Simulation summary

[r2SCAN] Mg2Ta2Mo3N8 in Cmcm, (110) surface: work function = 4.16 eV
[r2SCAN] CaZr2O2(01-15) surface in R-3m: work function = 2.38 eV